Simulation summary

Task: estimate the harmonic transition-state theory on r2SCAN+rVV10//rev-vdW-DF2 result for CH3CH2I* dissociation to C2H5* and I* on Rh(111) with 1.9 preadsorbed methylcyclopentadienyl groups per nm² (1.57 nm² of surface per periodic cell) (remark: the same calculation in rev-vdW-DF2 missed its lab check on clean surfaces' barriers; any barrier to entering the layer is left out; the slab's lower magnetic state isn't used).
Answer: base-10 logarithm of the reaction probability per incident gas molecule at 300 °C, if not blocked by the layer 0.0

Q: What does harmonic transition-state theory on rev-vdW-DF2 give for the reaction N2H4* → NH2NH* + H* on Ru(0001) precovered with 2.0 TMM per nm² (1.02 nm² cell, tmm: trimethylenemethane) (remark: this method missed its lab check on clean surfaces' barriers; any barrier to entering the layer is left out)?
A: The base-10 logarithm of the reaction probability per incident gas molecule at 300 °C, if not blocked by the layer is 0.0.

Q: What does harmonic transition-state theory on rev-vdW-DF2 give for the dissociation of adsorbed CH3CH2OH into adsorbed CH3CH2O and H on PF3-precovered Mo(110) (3.6 PF3 per nm²) (1.12 nm² of surface per periodic cell) (remark: this method missed its lab check on clean surfaces' barriers; any barrier to entering the layer is left out)?
A: The base-10 logarithm of the reaction probability per incident gas molecule at 300 °C, if not blocked by the layer is 0.0.